When Ba3Ir4Ge16 (I4/mmm) is calculated with DFT-r2SCAN, the reflectance at 450 nm is 49 %, the reflectance at 550 nm is 49 %, the reflectance at 633 nm is 50 % and the reflectance at 650 nm is 50 %.
We ran DFT-r2SCAN on Ba2Rh5Sn4 (Fmmm) and found that its reflectance at 450 nm is 42 %, its reflectance at 550 nm is 48 %, its reflectance at 633 nm is 51 % and its reflectance at 650 nm is 52 %.